{"compound": "KSb4O6I", "space_group": "P6/mmm", "method": "r2SCAN+rVV10", "ΔEf [eV/atom]": -1.43}
{"compound": "Pd3Bi2S2", "space_group": "I213", "method": "r²SCAN", "ΔEf [eV/atom]": -0.39}